Simulation summary

crystal, space group, functional, remark, excess enthalpy over a mechanical mixture of C2/m Ni₅O₈ and C2/m Ni₅S₈ [meV atom⁻¹]
monoclinic Ni₅S₇O, Cm, PBEsol, doubtful: the cell and its end members may not have kept one structure, 43.10